We ran DFT-PBEsol on the (100) surface of FeB-type TiSi in Pnma (12.9 Å film) and found that its near-Fermi-level density of states (DOS, window half-width ≈ 0.2 eV) is 0.530 states/eV per atom. When orthorhombic nickel monosilicide(0 0 1) surface in Pnma (t_film = 8.3 Å) is calculated with DFT-PBE, the near-Fermi-level density of states (DOS, window half-width ≈ 0.2 eV) is 0.474 states/eV per atom. When pyrite-type rhodium ditelluride(0 0 1) surface (t_film = 12.9 Å) is calculated with DFT-r2SCAN, the near-Fermi-level density of states (DOS, window half-width ≈ 0.2 eV) is 0.465 states/eV per atom. When AuNiSn2 in P-3m1 is calculated with DFT-PBE, the near-Fermi-level density of states (DOS, window half-width ≈ 0.2 eV) is 0.487 states/eV per atom and the mean Fermi speed is 6.996 10⁵ m/s. We ran RPBE on GeSiW(1 1 0) surface in I4mm (t_film = 7.0 Å) and found that its near-Fermi-level density of states (DOS, window half-width ≈ 0.2 eV) is 0.636 states/eV per atom. We ran DFT-r2SCAN on the (11-20) surface of HfTiTaN3 in P3m1 (7.7 Å film) and found that its near-Fermi-level density of states (DOS, window half-width ≈ 0.2 eV) is 0.473 states/eV per atom. We ran DFT-PBEsol on Si4TaW(0 1 0) surface in Cmmm (t_film = 8.0 Å) and found that its near-Fermi-level density of states (DOS, window half-width ≈ 0.2 eV) is 0.382 states/eV per atom. When C2NbTi(1 1 0) surface in P4/mmm (t_film = 4.4 Å) is calculated with DFT-PBE, the near-Fermi-level density of states (DOS, window half-width ≈ 0.2 eV) is 0.377 states/eV per atom. We ran DFT-r2SCAN on CoNiSi2(0 0 1) surface in P2_1 (t_film = 13.4 Å) and found that its near-Fermi-level density of states (DOS, window half-width ≈ 0.2 eV) is 0.450 states/eV per atom. When FeMo2 in P-3m1 is calculated with DFT-PBE, the near-Fermi-level density of states (DOS, window half-width ≈ 0.2 eV) is 0.717 states/eV per atom, the mean Fermi speed is 4.783 10⁵ m/s, the spin polarization ratio near the Fermi energy is 18.82 % and the highest spin magnetic moment among all atomic sites is 2.351 μB. When CoCu(11-20) surface in R-3m (t_film = 6.1 Å) is calculated with DFT-PBEsol, the near-Fermi-level density of states (DOS, window half-width ≈ 0.2 eV) is 0.961 states/eV per atom, the spin polarization ratio near the Fermi energy is -71.72 % and the highest spin magnetic moment among all atomic sites is 1.800 μB. When Cu3Ti-type Cu3Sn is calculated with DFT-r2SCAN, the near-Fermi-level density of states (DOS, window half-width ≈ 0.2 eV) is 0.254 states/eV per atom. When pyrite-type palladium diantimonide(0 0 1) surface (t_film = 9.8 Å) is calculated with DFT-PBE, the near-Fermi-level density of states (DOS, window half-width ≈ 0.2 eV) is 0.426 states/eV per atom. When fcc copper(1 1 0) surface (t_film = 3.8 Å) is calculated with AM05 (remark: doubtful), the near-Fermi-level density of states (DOS, window half-width ≈ 0.2 eV) is 0.327 states/eV per atom. We ran DFT-PBE on the (110) surface of B2 HfRu in Pm-3m (6.8 Å film) and found that its near-Fermi-level density of states (DOS, window half-width ≈ 0.2 eV) is 0.619 states/eV per atom. When GeLi2Zn(1 1 0) surface in F-43m (t_film = 10.8 Å) is calculated with PBE+D3(BJ), the near-Fermi-level density of states (DOS, window half-width ≈ 0.2 eV) is 0.151 states/eV per atom. We ran DFT-PBEsol on tetragonal rutile vanadium dioxide(1 0 0) surface (t_film = 4.6 Å) and found that its near-Fermi-level density of states (DOS, window half-width ≈ 0.2 eV) is 0.416 states/eV per atom, its spin polarization ratio near the Fermi energy is 99.71 % and its highest spin magnetic moment among all atomic sites is 1.028 μB. We ran DFT-PBE on the (100) surface of LiFeP in P4/nmm (3.6 Å film) (remark: doubtful) and found that its near-Fermi-level density of states (DOS, window half-width ≈ 0.2 eV) is 1.006 states/eV per atom. When AlB2Re2(1 1 0) surface in Cmmm (t_film = 8.8 Å) is calculated with DFT-r2SCAN, the near-Fermi-level density of states (DOS, window half-width ≈ 0.2 eV) is 0.535 states/eV per atom. When β-Sn-type indium antimonide(1 0 0) surface (t_film = 5.8 Å) is calculated with DFT-PBEsol, the near-Fermi-level density of states (DOS, window half-width ≈ 0.2 eV) is 0.421 states/eV per atom. When MoTaW(0 1 0) surface in Fmm2 (t_film = 6.9 Å) is calculated with DFT-PBE, the near-Fermi-level density of states (DOS, window half-width ≈ 0.2 eV) is 0.971 states/eV per atom. We ran rev-vdW-DF2 on a thin (001)-oriented layer of molybdenum disilicide (MoSi2) (≈8 Å thick, Si → Al substitution at the outermost Si sites) and found that its near-Fermi-level density of states (DOS, window half-width ≈ 0.2 eV) is 0.713 states/eV per atom. When C5Ta4W(0 1 0) surface in Immm (t_film = 6.6 Å) is calculated with DFT-PBE, the near-Fermi-level density of states (DOS, window half-width ≈ 0.2 eV) is 0.439 states/eV per atom. When Al6Co(0 1 0) surface in Immm (t_film = 3.8 Å) is calculated with DFT-r2SCAN, the near-Fermi-level density of states (DOS, window half-width ≈ 0.2 eV) is 0.425 states/eV per atom. We ran DFT-r2SCAN on the (100) surface of NiCu5 in C2/m (12.2 Å film) and found that its near-Fermi-level density of states (DOS, window half-width ≈ 0.2 eV) is 0.456 states/eV per atom. We ran DFT-PBEsol on TaN in P-62m and found that its near-Fermi-level density of states (DOS, window half-width ≈ 0.2 eV) is 0.100 states/eV per atom. When COTi2(11-20) surface in R-3m (t_film = 9.0 Å) is calculated with RPBE, the near-Fermi-level density of states (DOS, window half-width ≈ 0.2 eV) is 0.354 states/eV per atom. When Mo3N2W(1 0 0) surface in Imm2 (t_film = 6.3 Å) is calculated with DFT-PBEsol (remark: doubtful), the near-Fermi-level density of states (DOS, window half-width ≈ 0.2 eV) is 0.696 states/eV per atom. When Ga3Ni2(0001) surface in P-3m1 (t_film = 14.8 Å) is calculated with DFT-r2SCAN, the near-Fermi-level density of states (DOS, window half-width ≈ 0.2 eV) is 0.246 states/eV per atom. When Al3Ir(1 1 1) surface in Pm-3m (t_film = 8.9 Å) is calculated with DFT-r2SCAN (remark: doubtful: the k-mesh, or the interpolation on it, may be too coarse), the near-Fermi-level density of states (DOS, window half-width ≈ 0.2 eV) is 0.283 states/eV per atom. When CoSiTi(10-10) surface in P-62m (t_film = 15.5 Å) is calculated with DFT (LDA), the near-Fermi-level density of states (DOS, window half-width ≈ 0.2 eV) is 0.912 states/eV per atom. When a thin (10-10)-oriented layer of AuGaZn (~12 Å thick, indexed on the ordered crystal's axes, outermost Au replaced by Hg) is calculated with DFT-r2SCAN, the near-Fermi-level density of states (DOS, window half-width ≈ 0.2 eV) is 0.338 states/eV per atom.